Q: What does RPA, on RPBE's structures give for orthorhombic AlTi₂Ge₃(001) (space group Amm2) (sites: 1)?
A: The adsorption energy ΔE_ads of C at the random-phase approximation (RPA) level is 1.78 eV, the E_ads^RPA(CO) is -0.90 eV and the adsorption energy difference (C minus CO) in the random phase approximation is 2.68 eV.

Q: What does RPA, on RPBE's structures give for the (10-11) surface of TiMnAs (space group P-62m) (sites: 1)?
A: The adsorption energy ΔE_ads of C at the random-phase approximation (RPA) level is 1.42 eV.